{"compound": "LaNi2Si4Y", "space_group": "#38", "method": "DFT (r2SCAN)", "Vzz at the La nucleus [×10²¹ V/m²]": 5.70, "ηQ(La)": 0.59, "unsigned quadrupole coupling constant (QCC) of La [MHz]": 28.4, "highest La NQR frequency [MHz]": 5.85, "Vzz at the Y nucleus [×10²¹ V/m²]": 2.21, "ηQ(Y)": 0.60}
{"compound": "CoSc5Zn4", "space_group": "#123", "method": "DFT (r2SCAN)", "bulk modulus B [GPa]": 85}
{"compound": "La3CBr5", "space_group": "C2/c", "method": "r2SCAN+rVV10 shifted to the HSE06 gap", "zero-frequency electronic refractive index": 2.20, "ε∞": 4.85, "RI at 589 nm": 2.33, "Δn (long-wavelength limit)": 0.066, "Δn(589 nm)": 0.085, "Abbe value": 11}
{"compound": "Li2CaGeSe4", "space_group": "I-42m", "method": "r2SCAN shifted to the HSE06 gap", "no(589 nm)": 2.55, "refractive index at 589 nm for light polarized along c": 2.49}